PBEsol ΔSCF on r²SCAN geometries predicts that interstitial H next to interstitial O in beta-Ga2O3 (space group C2/m) (charge +1, on the O site with 3 Ga at 1.84 to 1.94 Å, atom: Ga with 4 O at 1.81 to 1.95 Å, 2.2 Å from the defect) (remark: such values missed their lab check, which had only other elements) has a gallium 2p core-electron binding energy minus its value at the same site in the defect-free lattice of 0.69 eV and a Ga 2p XPS chemical shift vs. the mean of all gallium sites in the defect-free crystal of 0.76 eV.
LAK ΔSCF on r²SCAN geometries predicts that a Ga atom (neighbours O at 1.83, 1.89 and 1.93 Å; H at 1.55 Å; nearest metal Ga at 3.11 Å; 1.55 Å from the defect) at an O vacancy holding one H (charge -1; as H on metal; the missing O was bonded to 3 Ga; nearest metals Ga at 1.4 Å, In at 2.1 Å, Zn at 2.4 Å, Ga at 3.3 Å and Ga at 3.4 Å) in amorphous 1:3:2 indium-gallium-zinc oxide (remark: not checked against measurements; a learned potential made the glass; metals trap two of the electrons, and in HSE06 such forms are almost never as stable as charge +1; without the cell's charged background, about 0.2 eV higher per unit of positive charge) has a Ga 2p chemical shift in binding energy, referenced to the average of all Ga sites in the defect-free film of -0.25 eV.
LAK ΔSCF on r²SCAN geometries gives a Ga atom (neighbours O at 1.86, 1.89, 1.94, 2.07 and 2.08 Å; nearest metal Ga at 3.05 Å; 2.65 Å from the defect) at interstitial H (charge +1; as a hydroxyl; nearest metals Ga at 2.4 Å, Ga at 2.7 Å, Zn at 2.7 Å, Ga at 2.8 Å and Ga at 3.2 Å) in InGaZnO<sub>4</sub> (amorphous) (remark: not checked against measurements; a learned potential made the glass; includes a lasting rearrangement of the glass; without the cell's charged background, about 0.2 eV higher per unit of positive charge) a Ga 2p chemical shift in binding energy, referenced to the average of all Ga sites in the defect-free film of 0.51 eV.
LAK ΔSCF on r²SCAN geometries predicts that a Ga atom (with a share of the trapped electrons; neighbours O at 1.86, 1.89 and 1.94 Å; nearest metal In at 2.69 Å; 1.48 Å from the defect) at an O vacancy holding one H (charge -1; as H on metal; the missing O was bonded to 1 In, 1 Ga and 2 Zn; nearest metals Ga at 1.5 Å, In at 1.9 Å, Zn at 2.2 Å, In at 3.0 Å and In at 3.6 Å) in amorphous In-Ga-Zn oxide (In:Ga:Zn = 2:1:2) (remark: not checked against measurements; a learned potential made the glass; metals trap two of the electrons, and in HSE06 such forms are almost never as stable as charge +1; without the cell's charged background, about 0.2 eV higher per unit of positive charge) has a Ga 2p chemical shift in binding energy, referenced to the average of all Ga sites in the defect-free film of -0.49 eV.
LAK ΔSCF on r²SCAN geometries gives a Ga atom (neighbours O at 1.83, 1.85 and 1.89 Å; H at 1.64 Å; nearest metal In at 3.16 Å; 1.64 Å from the defect) at an O vacancy holding two H (charge 0; as two H on metals; the missing O was bonded to 1 In and 2 Ga; nearest metals Ga at 1.9 Å, Ga at 2.0 Å, In at 2.2 Å, In at 3.5 Å and Ga at 3.7 Å) in amorphous In-Ga oxide (In:Ga = 1:1) (remark: not checked against measurements; a learned potential made the glass) a Ga 2p chemical shift in binding energy, referenced to the average of all Ga sites in the defect-free film of 0.12 eV.
HSE06 ΔSCF on r²SCAN geometries predicts that a Ga atom (neighbours O at 1.86, 1.91, 1.96, 1.99 and 2.02 Å; nearest metal Ga at 2.94 Å) in amorphous In-Ga-Zn oxide (In:Ga:Zn = 2:1:3) (defect-free, quenched sample 1) (remark: not checked against measurements; a learned potential made the glass) has a Ga 2p chemical shift in binding energy, referenced to the average of all Ga sites in the defect-free film of 0.03 eV.
HSE06 ΔSCF predicts that a Ga atom (bonded to 6 O at 1.91 to 2.23 Å; 3.9 Å into the β-Ga2O3 from the interface) in a stack of non-crystalline SiO<sub>2</sub> on the (001) plane of beta-phase Ga<sub>2</sub>O<sub>3</sub> (remark: atoms' shifts narrowly missed their lab check; one small model of the interface) has a Ga 2p photoemission peak shift on the binding-energy scale, measured from the mean position inside the β-Ga<sub>2</sub>O<sub>3</sub> of -0.03 eV.
r²SCAN ΔSCF gives a Ga atom (neighbours O at 1.83, 1.88 and 1.89 Å; H at 1.55 Å; nearest metal In at 2.89 Å; 1.55 Å from the defect) at an O vacancy holding one H (charge -1; as H on metal; the missing O was bonded to 2 Ga and 1 Zn; nearest metals Ga at 1.6 Å, Zn at 2.0 Å, In at 3.0 Å, Zn at 3.2 Å and Zn at 3.4 Å) in amorphous 1:1:2 indium-gallium-zinc oxide (remark: not checked against measurements; a learned potential made the glass; it may ionize in a larger cell; metals trap two of the electrons, and in HSE06 such forms are almost never as stable as charge +1; includes a lasting rearrangement of the glass; without the cell's charged background, about 0.2 eV higher per unit of positive charge) a Ga 2p chemical shift in binding energy, referenced to the average of all Ga sites in the defect-free film of -0.27 eV.
HSE06 ΔSCF on r²SCAN geometries predicts that a niobium substitutional on gallium in wurtzite GaN (charge +2, atom: Ga with 4 N at 1.92 to 2.03 Å, 3.3 Å from the defect) (remark: such values missed their lab check, which had only other elements) has a Ga 2p core-electron binding energy shift (ΔCEBE) relative to the pristine lattice of 0.96 eV.
PBEsol ΔSCF on r²SCAN geometries gives a silicon substitutional on indium in CuAu-I ordered InGaAs<sub>2</sub> (space group P-4m2, #115) (In and Ga in alternate (001) planes (the real alloy is mostly random), charge +1, atom: Ga with 4 As at 2.46 to 2.55 Å, 4.1 Å from the defect) (remark: such values missed their lab check, which had only other elements; one k-point can split like atoms by about 0.3 eV) a Ga 2p core-electron binding energy shift (ΔCEBE) relative to the pristine lattice of 0.24 eV.
HSE06 ΔSCF on r²SCAN geometries gives a native gallium interstitial in zincblende GaP (space group F-43m, #216) (charge +1, atom: Ga with 4 P at 2.30 to 2.46 Å and 1 Ga at 2.57 Å, bonded to the defect's own Ga) (remark: such values missed their lab check, which had only other elements) a Ga 2p core-electron binding energy shift (ΔCEBE) relative to the pristine lattice of 0.49 eV.
PBEsol ΔSCF on HSE06 geometries predicts that a Ga atom (bonded to 4 As at 2.44 to 2.51 Å; 2.3 Å into the GaAs from the interface) in a stack of Al<sub>2</sub>O<sub>3</sub> on arsenic-terminated (001) GaAs (remark: atoms' shifts narrowly missed their lab check; one small model of the interface) has a Ga 2p core-electron binding energy shift (ΔCEBE), with the GaAs interior average set to zero of 0.02 eV, an initial-state Ga 2p CLS (vs. GaAs interior average) of -0.02 eV and a final-state term of ΔE<sub>B</sub>(Ga 2p) relative to the mean line in the GaAs interior of 0.04 eV.